Calculations on amorphous 1:1:4 indium-gallium-zinc oxide (defect-free) with HSE06 ΔSCF on r2SCAN geometries (remark: such values missed their lab check; a learned potential made the glass) yield a change in the mean binding-energy difference O 1s less Ga 2p (relative to crystalline β-Ga2O3, mean over 6 quenched samples) of -0.24 eV, a change in the mean binding-energy difference O 1s less Ga 2p (relative to crystalline β-Ga2O3, lowest of 6 quenched samples) of -0.45 eV, a change in the mean binding-energy difference O 1s less Ga 2p (relative to crystalline β-Ga2O3, highest of 6 quenched samples) of -0.14 eV, a scatter (1σ) of the change in the mean binding-energy difference O 1s less Ga 2p (over 6 quenched samples) of 0.12 eV, a change in the mean binding-energy difference O 1s less In 3d (relative to crystalline In2O3, mean over 6 quenched samples) of 0.09 eV and a change in the mean binding-energy difference O 1s less In 3d (relative to crystalline In2O3, lowest of 6 quenched samples) of 0.01 eV.